compound	space group	system	theory	result
RuMoCSi	P3m1	-	DFT (r2SCAN)	basal-plane resistivity scaling figure of merit (ρ0λ) 7.492 10⁻¹⁶ Ω m²; ρλ figure of merit for c-axis transport 16.89 10⁻¹⁶ Ω m²
α-tungsten carbide	-	+3% biaxial strain in the (0001) plane	DFT (PBE)	basal-plane resistivity scaling figure of merit (ρ0λ) 21.38 10⁻¹⁶ Ω m²; ρλ figure of merit for c-axis transport 36.22 10⁻¹⁶ Ω m²; E(ε) − E(0) 47.32 meV atom⁻¹; average in-plane normal stress (+ tensile, − compressive) 22.59 GPa
cubic titanium hydride	-	+1% biaxial strain in the (001) plane	AM05	basal-plane resistivity scaling figure of merit (ρ0λ) 12.61 10⁻¹⁶ Ω m²; ρλ figure of merit for c-axis transport 13.25 10⁻¹⁶ Ω m²
rock-salt TaC	Fm-3m	+1.2% uniaxial strain along [001]	DFT (PBEsol)	basal-plane resistivity scaling figure of merit (ρ0λ) 7.004 10⁻¹⁶ Ω m²; ρλ figure of merit for c-axis transport 7.043 10⁻¹⁶ Ω m²; E(ε) − E(0) 2.881 meV atom⁻¹; axial stress under uniaxial loading (tensile positive) 7.510 GPa
TiRu3	I4/mmm	-	DFT (PBEsol)	basal-plane resistivity scaling figure of merit (ρ0λ) 5.921 10⁻¹⁶ Ω m²; ρλ figure of merit for c-axis transport 6.319 10⁻¹⁶ Ω m²
indium	I4/mmm	-	WC	basal-plane resistivity scaling figure of merit (ρ0λ) 6.714 10⁻¹⁶ Ω m²; ρλ figure of merit for c-axis transport 7.533 10⁻¹⁶ Ω m²
fluorite-type AuGa2	-	+1.5% uniaxial strain along [001]	DFT (r2SCAN)	basal-plane resistivity scaling figure of merit (ρ0λ) 10.97 10⁻¹⁶ Ω m²; ρλ figure of merit for c-axis transport 9.766 10⁻¹⁶ Ω m²; E(ε) − E(0) 0.539 meV atom⁻¹; axial stress under uniaxial loading (tensile positive) 0.677 GPa
TaSiB2	R-3m	on the lattice of TaSiC2	DFT (PBEsol)	basal-plane resistivity scaling figure of merit (ρ0λ) 6.105 10⁻¹⁶ Ω m²; ρλ figure of merit for c-axis transport 6.990 10⁻¹⁶ Ω m²
TiHfCN	P3m1	-	DFT (PBE)	basal-plane resistivity scaling figure of merit (ρ0λ) 19.52 10⁻¹⁶ Ω m²; ρλ figure of merit for c-axis transport 7.662 10⁻¹⁶ Ω m²
L10 PdAu	P4/mmm	-	DFT-LDA	basal-plane resistivity scaling figure of merit (ρ0λ) 7.995 10⁻¹⁶ Ω m²; ρλ figure of merit for c-axis transport 11.60 10⁻¹⁶ Ω m²; νH 0.404; speed of sound (longitudinal, polycrystalline) 4.000 km/s; transverse elastic wave velocity in the polycrystal 1.603 km/s; Debye temperature (elastic) 217.9 K
γ-molybdenum monocarbide	P-6m2	-	DFT (PBEsol)	basal-plane resistivity scaling figure of merit (ρ0λ) 15.17 10⁻¹⁶ Ω m²; ρλ figure of merit for c-axis transport 18.43 10⁻¹⁶ Ω m²
WMoC	I-4m2	-	DFT (r2SCAN)	basal-plane resistivity scaling figure of merit (ρ0λ) 12.35 10⁻¹⁶ Ω m²; ρλ figure of merit for c-axis transport 12.89 10⁻¹⁶ Ω m²; νH 0.251; speed of sound (longitudinal, polycrystalline) 6.562 km/s; transverse elastic wave velocity in the polycrystal 3.784 km/s; Debye temperature (elastic) 542.0 K
rock-salt zirconium nitride	Fm-3m	-3% biaxial strain in the (001) plane, other dimensions held	DFT (r2SCAN)	basal-plane resistivity scaling figure of merit (ρ0λ) 6.266 10⁻¹⁶ Ω m²; ρλ figure of merit for c-axis transport 6.649 10⁻¹⁶ Ω m²; E(ε) − E(0) 50.65 meV atom⁻¹; average in-plane normal stress (+ tensile, − compressive) -24.52 GPa
fcc iridium	Fm-3m	+1.5% biaxial strain in the (001) plane	DFT (PBE)	basal-plane resistivity scaling figure of merit (ρ0λ) 3.638 10⁻¹⁶ Ω m²; ρλ figure of merit for c-axis transport 3.862 10⁻¹⁶ Ω m²
WNb2CN2	P-6m2	-	DFT (PBEsol)	basal-plane resistivity scaling figure of merit (ρ0λ) 17.32 10⁻¹⁶ Ω m²; ρλ figure of merit for c-axis transport 140.1 10⁻¹⁶ Ω m²; νH 0.246; speed of sound (longitudinal, polycrystalline) 7.587 km/s; transverse elastic wave velocity in the polycrystal 4.401 km/s; Debye temperature (elastic) 661.5 K
NiCuAl2	P4/mmm	on the lattice of RuCuAl2	DFT (PBEsol)	basal-plane resistivity scaling figure of merit (ρ0λ) 9.954 10⁻¹⁶ Ω m²; ρλ figure of merit for c-axis transport 11.46 10⁻¹⁶ Ω m²
hcp Zn	P63/mmc	-	DFT (r2SCAN)	basal-plane resistivity scaling figure of merit (ρ0λ) 11.79 10⁻¹⁶ Ω m²; ρλ figure of merit for c-axis transport 7.037 10⁻¹⁶ Ω m²
fcc copper	-	+1.5% biaxial strain in the (001) plane	DFT (PBEsol)	basal-plane resistivity scaling figure of merit (ρ0λ) 6.535 10⁻¹⁶ Ω m²; ρλ figure of merit for c-axis transport 6.629 10⁻¹⁶ Ω m²; E(ε) − E(0) 1.440 meV atom⁻¹; average in-plane normal stress (+ tensile, − compressive) 1.542 GPa
RuRh	R-3m	-	DFT (r2SCAN)	basal-plane resistivity scaling figure of merit (ρ0λ) 3.801 10⁻¹⁶ Ω m²; ρλ figure of merit for c-axis transport 4.798 10⁻¹⁶ Ω m²
ZrTiN2	P-6m2	-	DFT (r2SCAN)	basal-plane resistivity scaling figure of merit (ρ0λ) 23.39 10⁻¹⁶ Ω m²; ρλ figure of merit for c-axis transport 8.114 10⁻¹⁶ Ω m²
NiAl2	P-3m1	-	DFT (PBEsol)	basal-plane resistivity scaling figure of merit (ρ0λ) 10.22 10⁻¹⁶ Ω m²; ρλ figure of merit for c-axis transport 8.972 10⁻¹⁶ Ω m²
bcc tungsten	-	+1% biaxial strain in the (111) plane	DFT-LDA	basal-plane resistivity scaling figure of merit (ρ0λ) 7.717 10⁻¹⁶ Ω m²; ρλ figure of merit for c-axis transport 7.505 10⁻¹⁶ Ω m²; E(ε) − E(0) 4.952 meV atom⁻¹; average in-plane normal stress (+ tensile, − compressive) 5.333 GPa
AgAl	I41/amd	-	DFT (PBEsol)	basal-plane resistivity scaling figure of merit (ρ0λ) 8.094 10⁻¹⁶ Ω m²; ρλ figure of merit for c-axis transport 9.414 10⁻¹⁶ Ω m²
TiNbMoC2	R3m	-	DFT (r2SCAN)	basal-plane resistivity scaling figure of merit (ρ0λ) 14.95 10⁻¹⁶ Ω m²; ρλ figure of merit for c-axis transport 15.13 10⁻¹⁶ Ω m²; νH 0.256; speed of sound (longitudinal, polycrystalline) 7.743 km/s; transverse elastic wave velocity in the polycrystal 4.432 km/s; Debye temperature (elastic) 637.5 K
Hf2TiC3	P-3m1	-	DFT (PBEsol)	basal-plane resistivity scaling figure of merit (ρ0λ) 26.41 10⁻¹⁶ Ω m²; ρλ figure of merit for c-axis transport 22.95 10⁻¹⁶ Ω m²; νH 0.204; speed of sound (longitudinal, polycrystalline) 6.843 km/s; transverse elastic wave velocity in the polycrystal 4.172 km/s; Debye temperature (elastic) 608.4 K
hexagonal molybdenum phosphide	-	-	DFT (PBEsol)	basal-plane resistivity scaling figure of merit (ρ0λ) 12.48 10⁻¹⁶ Ω m²; ρλ figure of merit for c-axis transport 8.977 10⁻¹⁶ Ω m²
face-centered cubic palladium	-	+0.75% biaxial strain in the (001) plane	DFT-LDA	basal-plane resistivity scaling figure of merit (ρ0λ) 4.000 10⁻¹⁶ Ω m²; ρλ figure of merit for c-axis transport 3.994 10⁻¹⁶ Ω m²
NiAs-type SnCu	P63/mmc	-	DFT-LDA	basal-plane resistivity scaling figure of merit (ρ0λ) 8.358 10⁻¹⁶ Ω m²; ρλ figure of merit for c-axis transport 10.05 10⁻¹⁶ Ω m²
alpha-zirconium	P63/mmc	-	DFT (PBEsol)	basal-plane resistivity scaling figure of merit (ρ0λ) 14.99 10⁻¹⁶ Ω m²; ρλ figure of merit for c-axis transport 9.366 10⁻¹⁶ Ω m²
TiMoN	R3m	on the lattice of TiMoC	DFT (PBEsol)	basal-plane resistivity scaling figure of merit (ρ0λ) 11.82 10⁻¹⁶ Ω m²; ρλ figure of merit for c-axis transport 12.59 10⁻¹⁶ Ω m²
Mo3Ir	P-6m2	-	DFT (r2SCAN)	basal-plane resistivity scaling figure of merit (ρ0λ) 5.902 10⁻¹⁶ Ω m²; ρλ figure of merit for c-axis transport 8.978 10⁻¹⁶ Ω m²
ZrWSi	P3m1	-	DFT (r2SCAN)	basal-plane resistivity scaling figure of merit (ρ0λ) 13.54 10⁻¹⁶ Ω m²; ρλ figure of merit for c-axis transport 28.62 10⁻¹⁶ Ω m²